| Compound | Space group | Method | Result |
|---|---|---|---|
| Li2AlRhO4 | C2/m | r2SCAN | electron density of states mass 2.9 m_e; effective density of conduction states at 300 K 1.2e+20 per cm³; distance to the next conduction band 0.50 eV; hole mass 5.9 m_e; hole density of states mass 15 m_e; effective density of valence states at 300 K 1.5e+21 per cm³ |
| sodium copper zirconium fluoride NaCuZr2F11 | P-1 | r2SCAN | electron density of states mass 14 m_e; effective density of conduction states at 300 K 1.3e+21 per cm³; distance to the next conduction band of its spin 2.98 eV; distance to the conduction bottom of the other spin 3.05 eV; hole mass 26 m_e; hole density of states mass 16 m_e |
| C13H9ClN2O2S | P-1 | r2SCAN+rVV10 | electron density of states mass 8.0 m_e; effective density of conduction states at 300 K 5.7e+20 per cm³; distance to the next conduction band 0.22 eV; hole mass 4.3 m_e; hole density of states mass 5.4 m_e; effective density of valence states at 300 K 3.2e+20 per cm³ |
| Sr2GaMoO6 | P21/c | r2SCAN+U | electron density of states mass 1.6 m_e; effective density of conduction states at 300 K 5.1e+19 per cm³; distance to the next conduction band of its spin 0.00 eV; distance to the conduction bottom of the other spin 0.60 eV; hole mass 4.2 m_e; hole density of states mass 3.8 m_e |
| C7H10N2 | P2_1/c | r2SCAN+rVV10 | electron density of states mass 5.7 m_e; effective density of conduction states at 300 K 3.4e+20 per cm³; distance to the next conduction band 0.00 eV; hole mass 14 m_e; hole density of states mass 11 m_e; effective density of valence states at 300 K 9.5e+20 per cm³ |
| K3Mn2Cl2F5 | I4/mmm | r2SCAN+U | electron density of states mass 0.50 m_e; effective density of conduction states at 300 K 8.9e+18 per cm³; distance to the next conduction band of its spin 0.85 eV; hole mass 13 m_e; hole density of states mass 13 m_e; effective density of valence states at 300 K 1.2e+21 per cm³ |
| Ag8SF6 | R-3 | r2SCAN | electron density of states mass 0.38 m_e; effective density of conduction states at 300 K 5.8e+18 per cm³; distance to the next conduction band 2.56 eV; hole mass 1.6 m_e; hole density of states mass 3.3 m_e; effective density of valence states at 300 K 1.5e+20 per cm³ |
| Ag2Ni(BO3)2 | C2/m | r2SCAN+U | electron density of states mass 4.4 m_e; effective density of conduction states at 300 K 2.3e+20 per cm³; distance to the next conduction band of its spin 0.06 eV; hole mass 1.9 m_e; hole density of states mass 2.5 m_e; effective density of valence states at 300 K 9.8e+19 per cm³ |